Relaxed structures from a DFT study of these cases:
- C on O's site with added H near the interface of amorphous SiO2 on amorphous InGaZnO4
- C on O's site near the interface of amorphous SiO2 on amorphous InGaZnO4

They can include metastable forms and reference structures, such as a clean host or a free molecule. Learned potentials proposed many of the starting structures, and made any amorphous part.

A periodic cell (CGa20HIn20O149Si35Zn20, charge +3), relaxed in HSE06:
246
Lattice="11 0 0 0 11 0 0 0 26.3236" pbc="T T T"
O 6.744 1.615 0.15
O 7.449 9.496 0.064
Si 9.114 9.852 0.192
O 4.612 10.102 0.203
O 4.735 3.406 0.443
Zn 0.45 5.717 0.418
O 1.647 7.353 0.527
Ga 6.287 10.929 0.589
Zn 8.715 2.045 0.688
O 2.105 2.39 0.711
O 9.563 5.938 0.794
O 1.97 10.313 0.766
In 5.357 5.346 0.881
O 10.086 8.814 0.985
O 9.028 0.186 1.124
H 6.602 7.736 1.343
Ga 0.98 8.691 1.847
Zn 2.475 3.835 1.953
C 6.234 6.967 2.045
In 9.085 7.318 2.141
In 1.834 0.903 2.194
O 8.846 3.189 2.243
O 0.777 4.711 2.194
Zn 4.422 9.325 2.201
O 6.245 10.607 2.368
O 3.961 4.964 2.556
O 2.671 8.393 2.821
Ga 10.486 3.558 2.926
O 7.255 6.527 2.857
O 5.281 7.624 2.858
Zn 8.177 10.692 2.907
O 10.986 7.436 3.137
O 0.763 10.18 3.148
O 0.294 1.916 3.183
O 3.518 10.894 3.16
O 5.846 2.379 3.313
Zn 3.528 6.72 3.385
O 8.557 8.919 3.433
O 2.95 2.658 3.628
Zn 7.712 2.643 3.66
Ga 4.575 3.599 3.691
Zn 0.712 5.82 4.022
In 5.316 0.502 4.101
Ga 2.326 9.799 4.146
O 8.499 0.908 4.395
Zn 6.915 8.189 4.368
O 10.256 4.5 4.56
In 10.688 0.615 4.707
O 2.452 6.088 4.889
In 9.981 8.261 4.869
O 5.817 9.686 4.941
O 1.806 0.426 5.352
Ga 2.696 2.029 5.388
O 4.785 4.402 5.354
O 8.3 7.113 5.352
O 7.418 3.301 5.552
In 8.3 5.162 5.699
O 2.837 8.908 5.666
O 4.433 1.495 5.779
O 10.704 9.866 5.826
O 0.182 6.964 6.085
O 1.969 3.521 6.325
Zn 10.924 3.717 6.35
Ga 3.242 4.958 6.272
O 10.294 1.869 6.383
Zn 4.822 8.966 6.391
In 8.191 1.422 6.51
Ga 1.942 7.469 6.45
Ga 5.765 3.556 6.748
O 6.224 7.896 7.209
O 9.586 4.928 7.335
In 2.016 10.426 7.29
O 3.067 6.364 7.415
O 8.213 10.538 7.396
O 6.237 1.827 7.536
O 6.795 4.94 7.571
Ga 4.569 0.938 7.695
Ga 10.275 6.67 7.71
Zn 10.078 9.866 7.681
O 4.176 10.129 7.776
O 2.764 1.354 7.877
O 4.145 3.866 7.865
Ga 7.538 8.914 7.948
O 1.55 8.53 8.046
O 9.246 8.117 8.126
Ga 2.447 3.058 8.412
Zn 10.499 1.676 8.488
O 8.603 2.306 8.479
Zn 5.815 6.671 8.612
O 0.399 10.963 8.554
Ga 8.024 4.08 8.712
O 0.613 3.286 8.788
O 0.521 6.126 8.919
Ga 6.805 1.551 9.431
In 2.371 7.051 9.418
O 5.039 0.807 9.638
O 4.363 7.711 9.604
O 6.924 9.235 9.674
Ga 10.845 4.653 9.787
O 6.643 3.376 9.891
Zn 4.827 4.085 9.881
In 4.814 9.681 9.912
O 9.016 4.993 9.964
O 3.114 3.028 10.207
Zn 0.933 9.773 10.181
O 6.346 6.198 10.483
O 3.562 5.559 10.569
O 7.667 0.809 10.844
O 2.882 10.227 10.815
O 10.299 10.501 10.926
In 3.138 1.212 11.135
O 1.414 8.078 11.098
In 8.361 9.804 11.056
Ga 7.989 5.904 11.29
O 0.578 5.016 11.42
Ga 4.801 6.772 11.386
O 9.778 2.607 11.483
Zn 2.406 4.316 11.54
O 9.011 7.356 11.718
In 7.752 2.656 11.926
Ga 10.592 1.012 11.984
O 1.292 1.714 12.068
O 4.798 8.579 12.073
O 5.694 2.523 12.309
In 0.171 6.982 12.398
O 7.604 4.663 12.589
Zn 10.572 3.922 12.71
In 2.728 8.98 12.815
O 7.623 9.567 12.956
O 4.597 5.783 13.089
O 3.612 1.201 13.161
O 2.224 6.916 13.376
O 9.934 0.118 13.506
O 2.508 4.222 13.47
Si 5.146 1.602 13.558
Zn 8.551 7.95 13.613
Ga 5.78 9.255 13.589
O 5.943 0.193 13.69
O 10.231 5.59 13.69
O 10.447 8.459 13.736
O 1.384 10.221 13.768
In 5.994 4.308 13.937
Si 3.144 5.681 13.911
Zn 7.91 0.23 14.05
In 1.926 2.155 14.096
O 8.241 2.157 14.071
O 10.866 2.746 14.204
Si 10.865 9.948 14.206
O 6.638 7.77 14.386
O 4.084 9.256 14.536
O 5.204 2.615 14.779
Si 9.479 2.622 15.046
Si 9.763 5.539 15.239
O 8.655 6.732 15.438
O 3.437 5.703 15.488
O 9.105 4.106 15.579
O 6.388 5.352 15.576
Si 7.003 6.794 15.642
O 10.41 10.088 15.77
O 2.091 2.07 16.056
Si 4.042 9.719 16.112
O 0.038 5.793 16.168
O 9.73 1.611 16.272
O 5.401 10.577 16.286
O 7.913 10.833 16.42
O 2.755 10.576 16.53
Si 9.527 0.067 16.701
O 4.362 3.742 17.008
Si 3.585 5.134 17.005
O 6.623 7.495 17.033
O 4.164 8.467 17.106
Si 6.516 0.2 17.247
Si 2.465 1.04 17.206
O 6.301 1.791 17.395
O 2.088 4.992 17.611
Si 0.588 5.576 17.658
Si 4.961 2.568 17.914
Si 5.227 7.512 17.857
O 4.47 6.103 17.953
O 3.791 1.459 18.058
O 9.89 10.82 18.239
O 1.261 0.934 18.276
O 0.592 7.04 18.346
O 10.602 4.595 18.494
O 6.488 10.517 18.709
Si 10.905 0.755 19.105
O 10.066 2.123 19.322
O 5.386 3.227 19.337
O 5.692 8.057 19.308
O 2.621 8.09 19.702
Si 10.37 3.632 19.764
Si 1.147 7.423 19.794
Si 5.879 9.569 19.86
O 3.151 4.239 20.312
O 4.386 9.966 20.371
O 0.254 0.098 20.531
O 0.17 8.473 20.533
Si 4.714 3.985 20.567
O 0.705 3.536 20.659
O 9.177 4.217 20.728
O 1.253 6.089 20.694
O 5.355 5.449 20.882
Si 3.355 8.856 20.926
Si 1.792 4.626 21.063
O 6.802 9.616 21.177
Si 0.624 9.784 21.372
O 2.199 9.637 21.747
O 4.088 7.707 21.845
O 4.881 3.088 21.901
Si 5.047 6.436 22.11
Si 8.827 3.985 22.276
O 6.124 0.875 22.364
O 7.464 3.171 22.468
O 6.491 7.01 22.589
Si 6.751 10.414 22.586
O 1.995 4.607 22.661
Si 6.059 2.419 22.753
O 10.843 9.835 22.774
O 10.075 3.29 23.024
O 8.304 10.642 22.994
O 8.604 5.413 23.146
O 8.909 8.089 23.165
O 4.405 5.547 23.346
Si 7.884 6.874 23.361
Si 9.434 9.614 23.464
O 5.939 9.671 23.766
Si 2.966 4.968 23.864
O 5.679 2.587 24.316
Si 10.611 3.243 24.551
O 0.82 2.192 24.734
O 2.363 6.223 24.722
O 2.993 3.626 24.802
O 7.477 6.847 24.954
O 2.805 8.981 25.036
O 9.687 9.93 25.034
O 10.919 4.752 25.095
O 3.033 0.818 25.167
In 5.962 8.311 25.204
Si 2.294 2.277 25.403
O 9.286 2.893 25.434
In 8.722 5.04 25.538
Si 2.785 7.462 25.659
Si 5.971 2.931 25.849
Si 3.062 10.356 25.882
O 6.905 4.263 26.026
O 4.38 7.2 26.068

A periodic cell (CGa20HIn20O149Si35Zn20, charge +3), relaxed in HSE06:
246
Lattice="11 0 0 0 11 0 0 0 26.3236" pbc="T T T"
O 7.423 9.544 0.102
Si 9.064 9.962 0.096
O 6.686 1.697 0.242
O 4.712 3.562 0.438
Zn 0.547 5.613 0.428
O 2.224 2.252 0.628
O 1.835 7.271 0.64
Ga 6.248 10.979 0.606
Zn 8.688 2.09 0.691
O 10.096 8.89 0.686
O 2.158 10.163 0.755
O 9.611 5.874 0.882
In 5.517 5.456 0.983
O 9.002 0.23 1.121
Zn 2.744 3.735 1.823
In 9.357 7.512 1.94
Ga 1.455 8.632 1.919
In 1.92 0.811 2.115
O 0.968 4.585 2.065
O 8.972 3.153 2.255
O 6.237 10.607 2.39
O 3.999 5.075 2.525
H 7.517 6.612 2.653
Ga 10.653 3.483 2.849
C 6.5 6.213 2.832
Zn 4.898 9.208 2.844
O 3.093 8.406 2.943
Zn 8.211 10.679 2.883
O 0.205 7.45 3.036
O 0.953 10.069 3.103
O 3.563 0 3.228
O 0.424 1.816 3.151
O 5.933 2.446 3.273
O 8.579 8.833 3.34
O 5.729 7.272 3.395
O 3.167 2.78 3.61
Zn 3.71 6.679 3.579
Zn 7.796 2.72 3.679
Ga 4.841 3.854 3.696
O 6.597 5.157 3.704
Zn 0.87 5.728 3.871
In 5.3 0.714 4.121
Ga 2.435 9.899 4.235
O 8.529 0.882 4.36
O 10.499 4.448 4.424
Zn 7.007 8.325 4.649
In 10.709 0.636 4.715
In 10.09 8.172 4.769
O 5.623 9.706 4.793
O 2.461 6.104 4.94
Ga 2.719 2.128 5.273
O 8.351 7.126 5.304
O 1.852 0.483 5.379
O 4.717 4.403 5.461
O 7.314 3.164 5.634
In 7.765 5.238 5.696
O 2.817 8.913 5.722
O 10.743 9.826 5.718
O 4.43 1.611 5.888
O 0.165 6.944 6.086
Zn 10.771 3.745 6.223
Ga 3.168 4.923 6.329
O 10.258 1.862 6.367
O 1.917 3.48 6.353
Zn 4.765 8.971 6.396
In 8.161 1.386 6.52
Ga 1.907 7.45 6.481
Ga 5.61 3.367 6.766
O 6.202 7.873 7.115
O 9.353 4.915 7.169
O 8.173 10.421 7.187
In 1.975 10.428 7.317
O 3.043 6.346 7.456
O 6.188 1.705 7.646
O 6.619 4.894 7.555
Ga 10.146 6.578 7.622
Zn 10.042 9.775 7.556
Ga 4.495 0.916 7.819
O 4.168 10.111 7.801
O 4.063 3.785 7.921
Ga 7.501 8.88 7.945
O 2.698 1.269 8.08
O 9.188 8.066 8.101
O 1.517 8.526 8.06
Ga 2.349 3.019 8.423
Zn 10.448 1.654 8.469
O 8.557 2.279 8.473
Zn 5.671 6.639 8.54
O 0.281 10.909 8.494
Ga 7.959 4.057 8.637
O 0.531 3.251 8.812
O 0.433 6.065 8.824
In 2.28 7.014 9.422
Ga 6.734 1.538 9.501
O 4.298 7.7 9.569
O 6.888 9.278 9.637
O 4.963 0.778 9.763
Ga 10.773 4.636 9.779
O 6.596 3.377 9.879
Zn 4.758 4.053 9.889
O 8.943 4.998 9.888
In 4.759 9.65 9.96
Zn 0.854 9.743 10.141
O 3.035 3.03 10.233
O 6.285 6.212 10.43
O 3.496 5.559 10.563
O 2.791 10.192 10.828
O 7.642 0.811 10.881
O 10.255 10.508 10.918
In 3.062 1.189 11.108
O 1.326 8.051 11.066
In 8.328 9.791 11.053
Ga 7.928 5.91 11.229
O 0.513 5.037 11.398
Ga 4.749 6.761 11.357
O 9.743 2.63 11.477
Zn 2.337 4.313 11.538
O 8.948 7.362 11.686
In 7.726 2.687 11.929
Ga 10.538 1.02 11.976
O 4.757 8.579 12.038
O 1.236 1.709 12.071
O 5.667 2.562 12.309
In 0.104 6.988 12.391
O 7.561 4.698 12.561
Zn 10.544 3.932 12.713
In 2.663 8.99 12.791
O 7.572 9.564 12.944
O 3.568 1.214 13.13
O 4.542 5.788 13.067
O 2.173 6.933 13.359
O 9.875 0.126 13.497
Si 5.098 1.615 13.534
O 2.44 4.239 13.465
O 5.9 0.207 13.645
Zn 8.488 7.939 13.591
Ga 5.731 9.264 13.562
O 10.199 5.597 13.694
O 10.379 8.469 13.723
O 1.325 10.221 13.765
In 5.939 4.31 13.908
Si 3.09 5.694 13.892
Zn 7.86 0.244 14.028
In 1.886 2.156 14.085
O 8.198 2.175 14.069
O 10.823 2.754 14.204
Si 10.805 9.955 14.2
O 6.569 7.761 14.354
O 4.032 9.27 14.497
O 5.14 2.619 14.764
Si 9.437 2.635 15.045
Si 9.717 5.553 15.239
O 8.599 6.741 15.41
O 3.39 5.713 15.468
O 9.064 4.119 15.579
O 6.341 5.346 15.55
Si 6.947 6.791 15.61
O 10.361 10.101 15.767
O 2.045 2.084 16.046
Si 3.996 9.737 16.073
O 10.975 5.818 16.186
O 5.353 10.604 16.225
O 9.689 1.629 16.275
O 7.869 10.857 16.39
O 2.71 10.589 16.502
Si 9.481 0.084 16.697
O 4.316 3.752 17.001
Si 3.538 5.142 16.984
O 6.574 7.498 16.999
O 4.126 8.486 17.067
Si 6.463 0.224 17.195
Si 2.419 1.047 17.189
O 6.25 1.812 17.37
O 2.046 4.999 17.596
Si 0.547 5.582 17.665
Si 5.179 7.521 17.819
Si 4.91 2.577 17.907
O 4.418 6.118 17.926
O 3.745 1.463 18.044
O 9.838 10.842 18.24
O 1.216 0.931 18.259
O 0.557 7.041 18.364
O 10.587 4.587 18.509
O 6.421 10.524 18.643
Si 10.873 0.755 19.111
O 5.329 3.222 19.34
O 5.645 8.06 19.269
O 10.054 2.13 19.361
O 2.603 8.06 19.71
Si 10.365 3.64 19.791
Si 1.117 7.422 19.81
Si 5.829 9.578 19.797
O 4.345 9.966 20.332
O 3.136 4.282 20.366
O 0.251 0.093 20.53
O 0.156 8.486 20.547
Si 4.7 3.998 20.582
O 0.698 3.548 20.696
O 9.174 4.252 20.742
O 1.199 6.097 20.723
O 5.375 5.452 20.877
Si 3.352 8.838 20.917
Si 1.769 4.653 21.11
O 6.774 9.642 21.084
Si 0.636 9.79 21.382
O 2.21 9.627 21.748
O 4.107 7.704 21.84
O 4.874 3.11 21.925
Si 5.068 6.434 22.11
Si 8.824 4.041 22.292
O 6.142 0.92 22.355
O 7.45 3.249 22.493
Si 6.814 10.463 22.473
O 6.504 7.006 22.608
O 1.974 4.676 22.712
O 8.399 10.725 22.686
Si 6.067 2.456 22.775
O 10.901 9.838 22.81
O 10.065 3.321 23.029
O 8.639 5.478 23.164
O 8.897 8.178 23.185
O 4.423 5.527 23.336
Si 7.9 6.938 23.383
Si 9.425 9.722 23.383
O 6.135 9.67 23.69
Si 3.034 4.861 23.883
O 5.716 2.613 24.351
Si 10.59 3.254 24.556
O 0.768 2.172 24.747
O 3.05 3.423 24.663
O 9.495 10.238 24.917
O 2.932 0.649 25.027
O 2.531 6.002 24.953
O 7.52 6.907 24.985
O 2.949 8.787 25.035
O 10.922 4.766 25.095
In 6.006 8.431 25.223
Si 2.286 2.138 25.311
O 9.255 2.941 25.434
In 8.746 5.097 25.541
Si 2.968 7.321 25.769
Si 3.165 10.233 25.794
Si 5.95 3.012 25.883
O 6.92 4.329 26.052
O 4.575 7.144 26.199
O 4.754 10.12 26.25

A periodic cell (CGa20HIn20O149Si35Zn20, charge +2, net moment 1 μB), relaxed in HSE06:
246
Lattice="11 0 0 0 11 0 0 0 26.3236" pbc="T T T"
Si 9.377 10.235 0.01
O 7.749 10.284 0.142
O 4.638 10.414 0.158
Zn 0.507 5.74 0.309
O 9.934 0.72 0.404
O 6.663 1.931 0.417
O 1.864 2.325 0.52
O 1.638 7.441 0.527
Zn 8.686 2.227 0.601
O 4.479 3.596 0.574
Ga 6.231 0.186 0.721
O 1.967 10.318 0.696
O 9.621 6.046 0.834
In 5.136 5.603 0.929
O 10.228 9.268 1.02
C 6.825 7.958 1.206
In 0.749 0.811 1.488
Zn 2.593 3.555 1.812
In 9.195 7.692 1.833
H 6.915 8.867 1.794
Ga 1.154 8.775 1.854
O 0.99 4.746 1.982
O 6.549 6.879 1.951
O 8.927 3.404 2.105
O 6.155 10.805 2.505
O 4.219 5.535 2.741
Zn 4.56 9.595 2.678
Ga 10.593 3.726 2.788
O 2.799 8.648 2.833
O 0.041 7.58 3.039
O 0.337 2.062 3.064
O 0.692 10.336 3.069
O 5.865 2.859 3.243
O 8.387 8.772 3.417
O 3.634 0.141 3.479
Zn 7.779 2.868 3.547
O 3.049 3.159 3.653
Zn 7.72 10.508 3.749
Ga 4.644 4.093 3.789
Zn 0.894 5.907 3.753
Zn 3.653 7.131 3.778
Zn 6.855 7.543 4.016
O 8.595 1.162 4.141
Ga 2.24 10.175 4.107
In 5.291 1.083 4.172
O 5.171 8.332 4.232
O 10.54 4.613 4.399
In 10.644 0.782 4.619
In 9.92 8.192 4.8
O 8.301 6.713 4.878
O 2.391 6.252 4.966
Ga 2.623 2.287 5.217
O 6.545 10.873 5.339
O 1.686 0.727 5.364
O 7.303 3.285 5.535
O 4.833 4.765 5.505
O 2.118 9.149 5.594
O 9.957 10.057 5.633
O 4.366 2.037 5.843
In 8.08 5.116 6.007
Zn 5.426 9.245 5.998
Zn 10.905 3.843 6.158
O 0.08 7.161 6.182
In 8.016 1.317 6.327
O 10.137 2.021 6.268
O 1.94 3.621 6.383
Ga 3.182 5.076 6.351
Ga 1.858 7.591 6.467
Ga 5.575 3.473 6.736
O 4.209 10.21 7.099
O 6.408 7.976 7.188
In 2.096 10.525 7.244
O 9.661 4.992 7.311
O 6.222 1.863 7.542
O 2.957 6.49 7.453
Zn 10.011 9.996 7.576
Ga 4.687 0.836 7.732
O 6.747 4.874 7.696
Ga 10.265 6.719 7.776
O 8.031 10.752 7.922
O 4.089 3.974 7.961
O 9.283 8.226 8.111
O 2.925 1.27 8.187
Ga 7.569 8.956 8.17
O 0.374 0.061 8.34
Zn 10.52 1.785 8.258
O 1.628 8.668 8.257
O 8.619 2.257 8.445
Ga 2.507 3.025 8.465
Zn 5.84 6.688 8.57
O 0.688 3.266 8.857
Ga 7.893 3.904 8.857
O 0.473 6.193 9.021
Ga 7.169 1.112 9.256
O 5.365 0.399 9.475
In 2.417 7.025 9.456
O 4.443 7.65 9.602
Ga 10.834 4.632 9.755
Zn 4.91 3.964 9.948
O 7.025 8.886 9.92
O 6.651 3.071 9.961
O 8.986 4.916 9.951
Zn 0.979 9.584 9.978
In 4.984 9.519 10.207
O 3.205 2.95 10.302
O 6.303 5.962 10.486
O 3.508 5.519 10.609
O 10.415 10.322 10.829
O 7.795 0.56 10.913
O 2.992 10.119 10.865
In 3.024 1.109 11.125
O 1.473 7.998 11.177
In 8.527 9.542 11.196
Ga 7.968 5.783 11.315
O 9.717 2.493 11.441
O 0.55 4.912 11.427
Ga 4.809 6.603 11.426
Zn 2.39 4.234 11.563
Ga 10.55 0.89 11.839
In 7.675 2.482 11.845
O 8.983 7.252 11.75
O 1.227 1.629 12.036
O 4.837 8.405 12.137
O 5.659 2.429 12.374
In 0.225 6.849 12.416
O 7.619 4.511 12.593
Zn 10.475 3.803 12.655
In 2.716 8.885 12.837
O 4.618 5.623 13.129
O 7.648 9.405 13.074
O 3.555 1.104 13.161
O 2.251 6.804 13.435
O 9.919 10.991 13.38
O 2.492 4.12 13.502
O 5.897 0.054 13.62
Si 5.09 1.468 13.581
O 10.184 5.484 13.665
Zn 8.575 7.781 13.705
O 10.467 8.352 13.697
Ga 5.8 9.105 13.658
O 1.384 10.145 13.787
Zn 7.881 0.14 13.982
In 6.027 4.121 13.971
Si 3.164 5.556 13.951
O 8.208 2.041 14.073
In 1.87 2.058 14.073
Si 10.849 9.86 14.143
O 10.832 2.663 14.177
O 6.614 7.609 14.467
O 4.093 9.133 14.564
O 5.183 2.442 14.834
Si 9.456 2.51 15.024
Si 9.768 5.404 15.223
O 3.467 5.59 15.529
O 8.668 6.601 15.475
O 9.089 3.989 15.58
O 6.415 5.178 15.614
Si 7.008 6.627 15.702
O 10.338 9.987 15.691
O 2.106 1.964 16.029
O 0.085 5.644 16.096
Si 4.066 9.628 16.127
O 9.74 1.502 16.244
O 5.39 10.546 16.274
O 7.885 10.76 16.426
O 2.754 10.451 16.523
Si 9.5 10.962 16.661
O 4.374 3.668 17.103
Si 3.596 5.058 17.058
O 6.669 7.31 17.115
O 4.261 8.407 17.144
Si 2.474 0.927 17.17
Si 6.506 0.14 17.258
O 6.304 1.728 17.463
O 2.088 4.924 17.647
Si 0.582 5.496 17.613
Si 5.273 7.424 17.927
O 3.787 1.336 18.041
Si 4.942 2.463 17.985
O 4.457 6.046 18.011
O 1.27 0.812 18.23
O 0.548 6.993 18.231
O 9.9 10.695 18.186
O 10.56 4.547 18.434
O 6.489 10.432 18.707
Si 10.899 0.667 19.027
O 10.081 2.046 19.172
O 5.737 8 19.374
O 5.291 3.041 19.463
O 2.571 8.082 19.573
Si 10.282 3.55 19.671
Si 1.11 7.393 19.674
Si 5.859 9.542 19.892
O 4.334 9.917 20.296
O 3.038 4.054 20.391
O 0.132 8.438 20.421
O 0.219 0.067 20.479
O 8.976 4.003 20.532
O 1.247 6.053 20.553
O 0.554 3.542 20.659
Si 4.603 3.832 20.669
Si 3.3 8.803 20.829
O 5.229 5.315 20.896
Si 1.682 4.596 21.048
O 6.702 9.729 21.245
Si 0.59 9.734 21.283
O 3.982 7.631 21.736
O 2.158 9.586 21.66
O 4.761 2.982 22.041
Si 8.675 3.949 22.111
Si 4.952 6.385 22.068
O 7.337 3.135 22.469
O 6.388 6.982 22.471
O 1.834 4.718 22.65
O 8.534 5.45 22.731
O 10.82 9.789 22.68
Si 6.736 10.394 22.727
O 6.019 0.836 22.77
O 8.821 8.089 22.825
Si 5.966 2.424 22.945
O 9.95 3.327 22.881
O 8.316 10.666 23.007
Si 7.845 6.85 23.111
O 4.293 5.543 23.325
Si 9.399 9.524 23.327
Si 2.85 5.001 23.845
O 6.092 9.456 23.863
Si 10.427 3.375 24.416
O 5.648 2.787 24.502
O 0.608 2.275 24.584
O 2.871 3.607 24.706
O 7.624 6.796 24.734
O 2.315 6.239 24.779
O 9.68 9.562 24.914
O 2.844 0.813 24.998
O 10.789 4.854 25.003
O 2.929 9 25.057
Si 2.099 2.265 25.226
O 9.032 3.125 25.267
In 6.285 8.36 25.487
In 8.609 5.184 25.639
Si 2.804 7.498 25.69
Si 3.11 10.432 25.849
Si 5.812 3.161 26.054
O 6.685 4.547 26.25
O 4.347 7.16 26.152

A periodic cell (CGa20HIn20O149Si35Zn20, charge +1), relaxed in HSE06:
246
Lattice="11 0 0 0 11 0 0 0 26.3236" pbc="T T T"
Si 9.265 9.887 0.027
O 4.584 2.946 0.064
O 7.597 9.671 0.137
O 9.735 0.367 0.211
C 5.031 7.323 0.304
O 6.945 1.643 0.361
In 4.825 5.142 0.363
O 1.192 7.771 0.53
Zn 9.006 2.019 0.557
O 3.781 7.936 0.633
Zn 0.225 5.94 0.65
Ga 6.325 10.951 0.664
O 2.27 2.849 1.017
O 9.223 5.993 1.002
O 2.818 10.803 1.04
H 5.645 7.434 1.211
O 9.874 8.991 1.254
O 8.885 3.137 2.129
In 8.722 7.489 2.141
Ga 0.628 8.721 2.129
In 1.93 1.206 2.308
O 0.682 4.896 2.276
Zn 3.982 9.591 2.28
O 5.763 10.572 2.341
O 4.194 5.212 2.438
Zn 2.51 4.179 2.576
Ga 10.437 3.64 2.897
O 2.359 8.488 2.983
O 5.812 2.744 3.111
O 0.616 10.382 3.081
O 10.623 7.495 3.243
O 0.283 2.063 3.284
Zn 7.674 2.39 3.385
O 3.338 10.971 3.586
O 2.949 2.604 3.665
Ga 5.392 4.458 3.676
Zn 3.489 7.029 3.738
O 7.9 8.479 3.678
Zn 7.093 10.222 3.776
O 6.869 5.54 3.897
In 4.902 1.193 4.103
O 8.366 0.722 4.151
Zn 0.465 5.929 4.157
O 4.929 8.116 4.345
Ga 1.999 9.925 4.292
In 10.449 0.636 4.588
O 10.098 4.472 4.561
O 2.321 5.773 4.598
Zn 6.57 7.271 4.905
In 9.621 8.205 4.984
O 6.019 10.852 5.28
Ga 2.426 2.152 5.359
O 4.651 4.534 5.394
O 1.526 0.558 5.497
O 7.1 3.042 5.533
In 8.145 4.851 5.463
O 10.465 9.844 5.706
O 2.415 8.998 5.784
O 8.364 6.871 5.87
O 4.149 1.856 6.004
Zn 4.87 9.244 5.978
O 0.052 6.946 6.072
Ga 3.016 4.981 6.17
In 7.764 1.176 6.323
O 9.92 1.81 6.276
Zn 10.708 3.589 6.345
O 1.725 3.545 6.378
Ga 5.473 3.458 6.721
Ga 1.639 7.617 6.684
O 6.105 7.926 7.012
O 9.33 4.731 7.292
O 2.796 6.373 7.324
In 1.9 10.494 7.349
O 8.075 10.444 7.396
Ga 9.897 6.529 7.548
O 6.033 1.788 7.634
O 6.529 4.849 7.586
Zn 9.938 9.85 7.616
O 4.114 10.106 7.593
Ga 4.418 0.913 7.738
O 3.904 3.921 7.893
Ga 7.425 8.807 7.915
O 2.65 1.266 8.213
O 9.147 8.092 8.189
O 1.432 8.61 8.278
Zn 10.234 1.64 8.359
Ga 2.285 3.043 8.431
Zn 5.646 6.556 8.386
O 8.378 2.194 8.455
O 0.197 10.977 8.484
Ga 7.851 3.987 8.615
O 0.444 3.206 8.775
O 0.289 6.103 8.77
Ga 6.714 1.479 9.417
In 2.22 6.902 9.418
O 4.261 7.58 9.455
O 6.795 9.117 9.629
O 4.94 0.662 9.701
Ga 10.693 4.632 9.686
Zn 4.721 4.035 9.821
In 4.682 9.553 9.767
O 6.522 3.302 9.921
O 8.864 4.883 9.901
Zn 0.814 9.61 10.063
O 3.023 2.996 10.231
O 6.259 6.134 10.398
O 3.423 5.519 10.566
O 2.768 10.093 10.742
O 7.585 0.727 10.835
In 8.265 9.729 10.948
O 10.228 10.351 10.903
In 3.052 1.097 10.987
O 1.332 7.952 11.095
Ga 7.883 5.82 11.218
O 0.466 4.957 11.326
Ga 4.734 6.69 11.292
O 9.717 2.498 11.456
Zn 2.286 4.234 11.524
O 8.956 7.226 11.695
In 7.699 2.617 11.844
Ga 10.531 0.895 11.908
O 1.228 1.586 12.008
O 4.728 8.477 11.982
O 5.671 2.498 12.329
In 0.093 6.89 12.376
Zn 10.512 3.837 12.639
O 7.574 4.604 12.564
In 2.664 8.895 12.713
O 7.572 9.483 12.869
O 3.563 1.112 13.04
O 4.549 5.684 13.024
O 2.44 4.146 13.446
O 2.182 6.843 13.361
O 9.894 0.038 13.476
Si 5.077 1.51 13.5
Zn 8.498 7.876 13.537
Ga 5.744 9.168 13.468
O 5.904 0.117 13.599
O 10.296 5.485 13.716
O 10.388 8.381 13.728
O 1.35 10.125 13.728
Zn 7.872 0.178 13.945
In 5.923 4.184 13.869
Si 3.106 5.601 13.854
In 1.889 2.04 14.016
O 8.211 2.107 14.052
O 10.844 2.681 14.146
Si 10.832 9.87 14.169
O 6.602 7.687 14.322
O 4.075 9.193 14.437
O 5.083 2.494 14.75
Si 9.466 2.567 14.998
Si 9.773 5.471 15.243
O 3.436 5.622 15.431
O 8.637 6.644 15.37
O 6.367 5.248 15.489
O 9.117 4.04 15.58
Si 6.986 6.687 15.552
O 10.436 10.044 15.751
O 2.022 1.948 15.996
Si 4.069 9.657 16.003
O 9.761 1.587 16.243
O 5.404 10.554 16.187
O 10.987 5.764 16.25
O 7.931 10.832 16.271
O 2.774 10.484 16.441
Si 9.536 0.045 16.637
Si 3.608 5.059 16.938
O 4.417 3.691 16.973
O 6.641 7.367 16.965
O 4.223 8.411 16.994
Si 6.544 0.172 17.115
Si 2.456 0.927 17.131
O 6.297 1.745 17.374
O 2.122 4.83 17.544
Si 0.655 5.485 17.679
Si 5.247 7.448 17.778
Si 4.942 2.498 17.892
O 4.437 6.069 17.895
O 3.77 1.391 17.977
O 1.301 0.717 18.245
O 9.834 10.824 18.197
O 0.809 6.93 18.39
O 6.644 10.426 18.53
O 10.706 4.524 18.572
Si 10.953 0.599 19.095
O 5.743 8.02 19.21
O 5.288 3.136 19.344
O 10.328 2.044 19.443
O 2.835 8.239 19.56
Si 6.078 9.522 19.722
Si 1.526 7.309 19.767
Si 10.553 3.572 19.859
O 4.647 10.059 20.288
O 2.008 5.965 20.517
O 0.216 10.796 20.464
Si 4.888 3.855 20.709
O 0.509 8.17 20.68
O 0.848 3.65 20.805
O 9.328 4.074 20.81
O 5.127 5.461 20.752
Si 3.562 8.989 20.807
O 7.129 9.533 20.932
O 3.329 3.667 21.047
Si 2.035 4.574 21.314
Si 0.802 9.61 21.375
O 2.399 9.757 21.625
O 4.269 7.847 21.725
O 5.742 3.222 21.907
Si 5.125 6.51 21.973
O 6.441 0.7 22.229
O 6.674 6.83 22.263
Si 9.156 3.845 22.394
Si 7.082 10.227 22.398
O 8.15 2.639 22.695
Si 6.606 2.194 22.759
O 9.109 7.811 22.788
O 0.095 9.589 22.817
O 1.997 4.999 22.898
O 8.613 10.402 22.911
O 10.544 3.572 23.149
O 8.553 5.194 23.121
Si 7.986 6.728 23.16
O 4.473 5.83 23.329
Si 9.636 9.246 23.369
O 6.266 9.347 23.438
Si 3.019 5.546 24.002
O 6.099 2.283 24.289
Si 10.904 3.72 24.726
O 7.623 6.847 24.749
O 2.574 6.902 24.775
O 1.243 2.919 25.031
O 9.705 9.16 24.977
O 3.079 1.284 25.193
O 3.199 4.444 25.217
O 10.89 5.287 25.199
In 6.158 8.447 25.176
O 2.614 9.508 25.184
O 9.512 3.247 25.489
In 8.569 5.136 25.6
Si 6.09 2.73 25.817
Si 2.743 2.812 25.775
Si 3.358 10.831 25.835
Si 2.481 8.055 25.894
O 4.959 10.473 25.853
O 6.709 4.232 26.053
